Simulation summary

NaTlTiF6 (P312) by r2SCAN → effective mass of electrons 30.00 m0
LiV<sub>3</sub>Cl<sub>8</sub> (lithium vanadium chloride) (R-3m) by r2SCAN+U+rVV10 → free-carrier plasma frequency 0.38 eV, v<sub>F</sub>,rms 0.79 ×10⁵ m/s, figure of merit ρ<sub>0λ</sub> 300 ×10⁻¹⁶ Ω m², min. plasma freq. 0.27 eV, largest principal plasma frequency 0.42 eV, ρλ product along the best axis 259 ×10⁻¹⁶ Ω m²
SrNi<sub>2</sub>GeAs (I4mm) by r2SCAN → real part ε<sub>1</sub> of the complex permittivity for 633 nm light 0.46, optical dielectric constant (imaginary part, 633 nm) 15
Sr-Pt-Ga compound SrPt<sub>3</sub>Ga<sub>4</sub> (P4/mmm) by r2SCAN → DOS at E<sub>F</sub> 0.41 per eV per atom
La-Y-Al compound La<sub>2</sub>YAl<sub>3</sub> (Cmmm) by r2SCAN → width of the hyperbolic region 0.00 eV, average interband dielectric loss factor ε″ over the 800–2500 nm band 32
ZnVP2O7 (P-1) by r2SCAN+U → per-atom electron population of the occupied Zn(3d) states 10, barycentre of the filled part of the Zn 3d band referenced to the valence band edge E<sub>v</sub> -7.24 eV, per-atom electron population of the occupied V(3d) states 3.4, barycentre of the filled part of the V 3d band referenced to the valence band edge E<sub>v</sub> -0.72 eV, per-atom electron population of the occupied P(3p) states 1.0, barycentre of the filled part of the P 3p band referenced to the valence band edge E<sub>v</sub> -8.17 eV
Mg-Zn-Sn compound Mg<sub>4</sub>ZnSn<sub>3</sub> (P4/mmm) by r2SCAN → ρλ figure of merit along the worst transport axis 14.0 ×10⁻¹⁶ Ω m²
Sc-Hf-Ni-Ga compound ScHfNi<sub>2</sub>Ga<sub>4</sub> (Amm2) by r2SCAN → R at λ = 450 nm 46 %, R at λ = 550 nm 49 %, R at λ = 633 nm 54 %, R at λ = 650 nm 55 %